Calculated properties

crystal; symmetry; functional; result
SrSb3; C2/m; r²SCAN; mean nearest-neighbour (NN) distance of antimony for a coordination number of 2 2.831 Å
Ga1 O8 Sb1 Ta2; P2; HSE; "mean nearest-neighbour (NN) distance of antimony for a coordination number of 2 2.164 Å; mean nearest-neighbour (NN) distance of gallium for a coordination number of 2 1.925 Å"